Calculated properties

Crystal & Symmetry & System & Method & Result \\
\hline
wurtzite AlN & - & Os on the Al site, charge +2, spin 1/2, about Cs symmetry, nucleus: Al with 4 N at 1.85 to 1.98 Å, 2.99 Å from the atom with the most spin, mean of 2 alike & HSE06 & quadrupole coupling constant C$_Q$(²⁷Al) 11.7 MHz; electric field gradient asymmetry parameter 0.45; net spin within the atom's Voronoi cell 0.010 electrons; net s-electron spin within the atom's projector augmented-wave sphere 0.002 electrons; site-projected net spin of p character (PAW sphere) 0.004 electrons; d-orbital spin population in the atom's PAW sphere 0.002 electrons \\
α-Al$_2$O$_3$ & R-3c & Y on the Al site next to Zr on the Al site, charge -1, spin 1, about C1 symmetry, nucleus: Al with 6 O at 1.73 to 2.05 Å, 3.64 Å from the atom with the most spin & DD-PBE0 on HSE06 geometries & quadrupole coupling constant C$_Q$(²⁷Al) -11.2 MHz; net spin within the atom's Voronoi cell 0.004 electrons \\